Calculated properties

neutral Ta atom interacting with a neutral Ir atom in vacuum, lowest-energy state found, separate α and β spatial orbitals | scalar-relativistic Hartree-Fock (remark: unlike r2SCAN's) | net number of unpaired electrons at 1.3 Å 4 | net number of unpaired electrons at 1.4 Å 2 | net number of unpaired electrons at 1.5 Å 2 | net number of unpaired electrons at 1.6 Å 2
gas-phase conversion of the N,N'-dimethylacetamidinate complex Rh(Me-amd)(CO)2 to RhH(Me-amd)(SiH3)(CO)2 by oxidative addition of SiH4, Me-amd: N,N'-dimethylacetamidinate | ωB97X-D3(BJ) | Hirshfeld stockholder charge of the first reactant's rhodium atom 0.22 e | Si–H interatomic distance for the bond undergoing reaction in the second reactant 1.48 angstrom | Mayer bond order in reactant 2 of the Si–H bond involved in the reaction 0.96 | silicon partial charge in reactant 2 (Hirshfeld scheme) 0.29 e
rutile TiO2 in P4_2/mnm, Al_Ti defect, charge +1, spin 1, about Cs symmetry, nucleus: Ti with 6 O at 1.83 to 2.15 Å, 2.15 Å from the atom with the most spin | DD-PBE0 on HSE06 geometries | ⁴⁷Ti isotropic hyperfine coupling constant 2.69 MHz | titanium-47 axial hyperfine parameter b, defined by A∥ = a + 2b -0.08 MHz | ⁴⁷Ti quadrupolar coupling constant 20.5 MHz | ∫(ρ↑ − ρ↓) dV over the atom's Voronoi cell -0.033 electrons
amorphous phase of In-Ga-Zn-O with 3:1:2 cation stoichiometry, O atom (bonded to 3 In and 1 Ga; 2.35 Å from the defect) at interstitial H (charge -1; as H on metal; nearest metals In at 1.8 Å, Ga at 2.2 Å, Zn at 2.3 Å, In at 3.1 Å and In at 3.3 Å) | HSE06 on r2SCAN geometries (remark: such values missed their lab check; a learned potential made the glass; usually not the lowest form at this charge) | ¹⁷O quadrupolar coupling constant C_Q -3.79 MHz
amorphous phase of In-Ga-Zn-O with 2:2:1 cation stoichiometry, In atom (bonded to 6 O; 3.30 Å from the defect) at interstitial H (charge -1; as H on metal; nearest metals Zn at 1.6 Å, In at 2.0 Å, In at 3.3 Å, Ga at 3.4 Å and In at 3.6 Å) | HSE06 on r2SCAN geometries (remark: such values missed their lab check, which had only other elements; a learned potential made the glass; usually not the lowest form at this charge; includes a lasting rearrangement of the glass; the sign means little, as η is near 1) | ¹¹⁵In quadrupole coupling C_Q (eQV_zz/h) 248 MHz
substitutional Fe on the Mo site with an adjacent H adatom in freestanding single-layer 2H-MoS2 | HSE (remark: such sites, shapes and spins missed their lab check) | nearest-neighbour Fe–S distance in charge state +1 2.26 angstrom | QB(Fe) at q = +1 0.92 e | nearest-neighbour H–S distance in charge state +1 1.35 angstrom | perpendicular height of the H atom above the sheet's outermost atomic plane for q = +1 1.18 angstrom | QB(H) at q = +1 0.05 e | nearest-neighbour Fe–S distance in charge state 0 2.23 angstrom
CH4 adsorbed on α-cristobalite SiO2(101) with 4.9 Si-CH3 per nm², coverage 0.61 per nm², intact | HSE06-D3//r2SCAN+rVV10 (remark: not checked against measurements) | E_ads (negative for stable adsorption) -0.15 eV
a single Pt adatom on one layer of pseudomorphic Pt on Ir(111) | transition-state theory on RPBE with r2SCAN+rVV10's prefactor (remark: not checked against measurements; the added element's arrangement is assumed) | single-path hopping rate in the most favorable direction at 25 °C 2e+08 s⁻¹ | single-path hopping rate in the most favorable direction at 100 °C 1.3e+09 s⁻¹ | single-path hopping rate in the most favorable direction at 250 °C 9.9e+09 s⁻¹ | single-path hopping rate in the most favorable direction at 400 °C 3.1e+10 s⁻¹
an O vacancy holding one H in amorphous In-Ga-Zn oxide (In:Ga:Zn = 4:2:3) | DD-PBE0 (remark: a learned potential made the glass; not checked against measurements) | site-to-site variation (standard deviation) of the reaction energy per H, vacancy (q = 0) filled from H2 gas to give the filled vacancy (q = +1), Fermi level at CBM 0.32 eV | site-to-site variation (standard deviation) of the reaction energy per H, vacancy (q = +2) filled from H2 gas to give the filled vacancy (q = +1), Fermi level at CBM 0.32 eV
SiI3* on Si-terminated C54-TiSi2(111) | rev-vdW-DF2 | adsorbate net charge from Bader charge analysis -0.48 e | adsorption-induced work function change at a coverage of one adsorbate per 1.36 nm² 0.46 eV | top harmonic vibrational frequency of the adsorbed species 314 cm-1
CCHCHCHCC adsorbed on Rh(111) | rev-vdW-DF2 | nearest-neighbour C_ads–Rh_surf distance 1.96 angstrom | longest C-C bond length in the adsorbate 1.41 angstrom | C–H bond length in the adsorbate 1.09 angstrom
O-deficient site (V_O) with added N close to the a-Al2O3/a-In3GaZn2O8 interface, z = 6.7 Å into amorphous In3GaZn2O8, with z = 0 at interface 2 | HSE (remark: one site in one model; the defect moves or rebonds away from this site; a lower structure may be missing; not checked against measurements) | binding energy with respect to atomic N (positive = exothermic binding), q = +2 → +2 1.28 eV | E_bind of N (isolated-atom reference, positive = stable against loss of the atom), EF at the amorphous In3GaZn2O8 CBM 2.49 eV
gaseous TaHCl⁻, triplet, anion of: chlorohydridotantalum | r2SCAN-D4//ωB97X-D3(BJ) (remark: a ground state's spin is unsure) | Eel(quintet) − Eel(triplet) -0.13 eV
MoF6 on H-covered Co(0001) (θ_H = 1 ML, fcc hollows), not dissociated, surface concentration 1.19E14 cm-2 | r2SCAN+rVV10 | surface preparation energy (distortion to the adsorption geometry) 0.02 eV | E_def(adsorbate) 0.09 eV | interaction energy between the distorted adsorbate and distorted surface -0.74 eV | nonlocal vdW term of the adsorption energy -0.27 eV
OH-covered 4H-SiC(0001) (one OH on each outermost Si), etch step (*C)3Si(OH) + HF(g) + H2O(g) → (*C)2SiF(OH) + *CH + H2O(g) (HF breaking the Si-C back bond, with H2O as the proton's relay), simulation box with 0.98 nm² in-plane area | RPBE//r2SCAN+rVV10 (remark: not checked against measurements; on the hexagonally stacked one of this polytype's two terraces) | combined adsorption energy E_ads of both molecules in the pre-reaction complex (negative if favourable) -0.30 eV | reaction energy from separated reactants to separated products 2.44 eV | overall reaction energy at the best site identified (reactants and products both separated) 2.23 eV | ΔE_rxn from isolated reactants to adsorbed products (before desorption) 2.39 eV
solid Ga2(mmp)2Cl4, molecular crystal in the P21/c structure, primitive cell of 2 formula units | rev-vdW-DF2 | Ga-Cl bond length (avg.) 2.190 angstrom | Ga-O bond length (avg.) 2.037 angstrom | shortest Cl···H contact between neighbouring molecules 2.76 angstrom | shortest H···H contact between neighboring molecules 2.23 angstrom | shortest C···H contact between neighbouring molecules 2.85 angstrom